[a fit to the RPA's screening (on r²SCAN's bands)] SiTe2 in P21/c: screening wavenumber = 1.12 Å⁻¹
[hybrid DFT (HSE06)] Mo6MgCaSe8 in No. 2: computed E_gap = 1.81 eV